Computed values

crystal & case & functional & remark & result \\
\hline
non-crystalline InGaZnO$_4$ & O atom (neighbours Ga at 1.85 Å (which has 4 O), Ga at 1.87 Å (3 O), Zn at 2.03 Å (4 O); 2.32 Å from the defect) at an O vacancy holding one H (charge -1; as H on metal; the missing O was bonded to 1 In, 1 Ga and 2 Zn; nearest metals Zn at 1.9 Å, Zn at 2.1 Å, In at 2.7 Å, Ga at 2.7 Å and Zn at 3.1 Å) & HSE06 on r2SCAN geometries & such values missed their lab check; a learned potential made the glass; metals trap two of the electrons, and in HSE06 such forms are almost never as stable as charge +1 & ¹⁷O quadrupolar coupling constant C_Q 5.88 MHz; quadrupole asymmetry parameter η 0.28 \\
clean Cu(111) & reaction Ru(dmbd)(CO)3 → Ru(dmbd)(CO)2* + CO* (Ru(dmbd)(CO)3 = tricarbonyl(2,3-dimethylbutadiene)ruthenium) at a full inhibitor layer of butanethiol (bound by BuSH → C4H9S* + ½ H2; 6.1 per nm²), 1.48 nm² supercell & r2SCAN+rVV10 & not checked against measurements; a surface atom is drawn up, over an unknown barrier; from a constrained structure, not a true saddle & apparent activation energy relative to the separated reactants 4.45 eV; surface reaction barrier starting from the adsorbed state 4.85 eV \\